DFT results

When an ordered monolayer of the amine C18H39N (R-NH2 → RNH2*, R = octadecyl) on ZrO$_{2}$(001) (monoclinic, clean surface) (grafting density 2.48 molecules/nm², 2 per simulation cell) is calculated with optB88-vdW on rev-vdW-DF2 geometries (remark: not checked against measurements; the surface may rebuild to a lower form; includes a rearrangement of the surface), the per-molecule reaction energy ΔE$_{r}$ (from the uncoated surface and gaseous reactant, ΔE$_{r}$ < 0 favorable) is -3.44 eV. We ran optB88-vdW on rev-vdW-DF2 geometries on an ordered monolayer of the carboxylic acid C7H6O2 (R-COOH → RCOO* + H*, R = phenyl, H* on a surface anion) on bare tetragonal SrTiO3(001), SrO-ended (grafting density 3.3 molecules/nm², 1 per simulation cell) (remark: not checked against measurements) and found that its per-molecule reaction energy ΔE$_{r}$ (from the uncoated surface and gaseous reactant, ΔE$_{r}$ < 0 favorable) is -2.76 eV. When an ordered monolayer of the carboxylic acid C12H25NO2 (R-COOH → RCOO* + ½ H2, R = 11-aminoundecyl) on pristine (111) facet of Rh (grafting density 4.6 molecules/nm², 2 per simulation cell) is calculated with rev-vdW-DF2 (remark: not checked against measurements), the per-molecule reaction energy ΔE$_{r}$ (from the uncoated surface and gaseous reactant, ΔE$_{r}$ < 0 favorable) is -1.79 eV, the ΔE$_{rxn}$ per unit area (vs uncoated surface + gas, negative if exothermic) is -8.2 eV/nm² and the work function of the bare surface is 5.46 eV. When an ordered monolayer of the amine C12H27N (R-NH2 → RNH2*, R = dodecyl) on pristine (0001) facet of Re (grafting density 4.36 molecules/nm², 2 per simulation cell) is calculated with r²SCAN+rVV10 on rev-vdW-DF2 geometries (remark: not checked against measurements), the per-molecule reaction energy ΔE$_{r}$ (from the uncoated surface and gaseous reactant, ΔE$_{r}$ < 0 favorable) is -2.04 eV and the work function of the bare surface is 5.17 eV. When an ordered monolayer of the phosphonic acid C6H7O3P (R-PO(OH)2 → RPO3H* + ½ H2, R = phenyl) on pristine (111) facet of Pd (grafting density 4.36 molecules/nm², 2 per simulation cell) is calculated with optB88-vdW on rev-vdW-DF2 geometries (remark: not checked against measurements; r2SCAN+rVV10's magnetism here may be an artefact; without spin, though the layer may be magnetic), the per-molecule reaction energy ΔE$_{r}$ (from the uncoated surface and gaseous reactant, ΔE$_{r}$ < 0 favorable) is -1.49 eV. We ran r²SCAN+rVV10 on rev-vdW-DF2 geometries on an ordered monolayer of the amine C4H11N (R-NH2 → RNH2*, R = butyl) on pristine (110) facet of Cu (grafting density 4.46 molecules/nm², 2 per simulation cell) (remark: not checked against measurements; a thicker slab binds a little more weakly) and found that its per-molecule reaction energy ΔE$_{r}$ (from the uncoated surface and gaseous reactant, ΔE$_{r}$ < 0 favorable) is -1.20 eV. We ran rev-vdW-DF2 on an ordered monolayer of the carboxylic acid C11H5F17O2 (R-COOH → RCOO* + ½ H2, R = 1H,1H,2H,2H-perfluorodecyl) on bare WC(0001), ending in W (grafting density 3.42 molecules/nm², 1 per simulation cell) (remark: not checked against measurements; a carboxylate has bent over, and binds through its carbon too) and found that its per-molecule reaction energy ΔE$_{r}$ (from the uncoated surface and gaseous reactant, ΔE$_{r}$ < 0 favorable) is -2.48 eV and its ΔE$_{rxn}$ per unit area (vs uncoated surface + gas, negative if exothermic) is -8.5 eV/nm². We ran BEEF-vdW on rev-vdW-DF2 geometries on an ordered monolayer of C6H6O (R-OH → RO* + ½ H2, R = phenyl) on pristine (110) facet of W (grafting density 3.54 molecules/nm², 1 per simulation cell) (remark: not checked against measurements) and found that its per-molecule reaction energy ΔE$_{r}$ (from the uncoated surface and gaseous reactant, ΔE$_{r}$ < 0 favorable) is -1.07 eV and its work function of the bare surface is 5.05 eV. When an ordered monolayer of the sulfonic acid C10H5F17O3S (R-SO3H → RSO3* + H*, R = 1H,1H,2H,2H-perfluorodecyl, H* on a surface anion) on uncoated rutile-phase SnO$_{2}$(110) (grafting density 3.11 molecules/nm², 2 per simulation cell) is calculated with rev-vdW-DF2 (remark: not checked against measurements; sensitive to the slab's thickness), the per-molecule reaction energy ΔE$_{r}$ (from the uncoated surface and gaseous reactant, ΔE$_{r}$ < 0 favorable) is -3.15 eV and the ΔE$_{rxn}$ per unit area (vs uncoated surface + gas, negative if exothermic) is -9.8 eV/nm². We ran r²SCAN+rVV10 on rev-vdW-DF2 geometries on an ordered monolayer of the alcohol C12H26O (R-OH → RO* + H*, R = dodecyl, H* on a surface anion) on bare w-ZnO(10$\bar{1}$0) (grafting density 3.98 molecules/nm², 2 per simulation cell) (remark: not checked against measurements; protons moved, so the layer isn't quite the equation's product) and found that its per-molecule reaction energy ΔE$_{r}$ (from the uncoated surface and gaseous reactant, ΔE$_{r}$ < 0 favorable) is -2.45 eV. When an ordered monolayer of the thiol C18H38S (R-SH → RS* + ½ H2, R = octadecyl) on pristine (111) facet of Al (grafting density 4.15 molecules/nm², 2 per simulation cell) is calculated with optB88-vdW on rev-vdW-DF2 geometries (remark: not checked against measurements; a thicker slab binds a little more weakly), the per-molecule reaction energy ΔE$_{r}$ (from the uncoated surface and gaseous reactant, ΔE$_{r}$ < 0 favorable) is -3.25 eV. When an ordered monolayer of the sulfonic acid C12H26O3S (R-SO3H → RSO3* + H*, R = dodecyl, H* on a surface anion) on unmodified AlN (10$\bar{1}$0) surface (grafting density 4.32 molecules/nm², 2 per simulation cell) is calculated with optB88-vdW on rev-vdW-DF2 geometries (remark: not checked against measurements), the per-molecule reaction energy ΔE$_{r}$ (from the uncoated surface and gaseous reactant, ΔE$_{r}$ < 0 favorable) is -5.82 eV. We ran r²SCAN+rVV10 on rev-vdW-DF2 geometries on an ordered monolayer of the phosphonic acid C10H6F17O3P (R-PO(OH)2 → RPO3* + H2, R = 1H,1H,2H,2H-perfluorodecyl) on pristine (111) facet of Au (grafting density 2.75 molecules/nm², 1 per simulation cell) (remark: not checked against measurements; without the herringbone reconstruction) and found that its per-molecule reaction energy ΔE$_{r}$ (from the uncoated surface and gaseous reactant, ΔE$_{r}$ < 0 favorable) is 0.26 eV and its work function of the bare surface is 5.28 eV. When an ordered monolayer of the thiol C11H22S (R-SH → RS* + ½ H2, R = undec-10-enyl) on pristine (111) facet of Ni (grafting density 5.5 molecules/nm², 2 per simulation cell) is calculated with optB88-vdW on rev-vdW-DF2 geometries (remark: not checked against measurements), the per-molecule reaction energy ΔE$_{r}$ (from the uncoated surface and gaseous reactant, ΔE$_{r}$ < 0 favorable) is -2.83 eV. When an ordered monolayer of the amine C12H27N (R-NH2 → RNH2*, R = dodecyl) on unmodified TiC (100) surface (grafting density 4.29 molecules/nm², 2 per simulation cell) is calculated with r²SCAN+rVV10 on rev-vdW-DF2 geometries (remark: not checked against measurements), the per-molecule reaction energy ΔE$_{r}$ (from the uncoated surface and gaseous reactant, ΔE$_{r}$ < 0 favorable) is -1.81 eV and the work function of the bare surface is 4.55 eV. When an ordered monolayer of the sulfonic acid C6H6O3S (R-SO3H → RSO3* + H*, R = phenyl, H* on a surface anion) on clean hexagonal La$_{2}$O$_{3}$(0001) slab (grafting density 3.74 molecules/nm², 2 per simulation cell) is calculated with rev-vdW-DF2 (remark: not checked against measurements; includes a rearrangement of the surface), the per-molecule reaction energy ΔE$_{r}$ (from the uncoated surface and gaseous reactant, ΔE$_{r}$ < 0 favorable) is -2.84 eV and the ΔE$_{rxn}$ per unit area (vs uncoated surface + gas, negative if exothermic) is -10.6 eV/nm².